Calculated properties

| crystal | symmetry | case | functional | remark | result |
|---|---|---|---|---|---|
| trigonal ordered HgSe₀.₅Te₀.₅ (11-20) | P3m1 | 9.1 Å thick film | DFT-r2SCAN | - | ionization potential 5.52 eV |
| rhombohedral Cd₂AsI (11-20) | R3m | 4.5 Å thick film | MS2 | doubtful: it includes the strain energy of another functional's geometry | surface energy 0.18 J/m² |